Calculated properties

formula  symmetry  case  functional  energy relative to the unstrained cell [meV/atom]  mean in-plane stress, positive in tension [GPa]
Ba4Zn2PNAs2  Pm  -1.5% biaxial strain in the (001) plane, other dimensions held  r²SCAN  4.391  -1.558
RuCu3Al8  C222  +1.2% biaxial strain in the (010) plane  MACE-MPA-0 (machine-learned potential)  2.609  2.248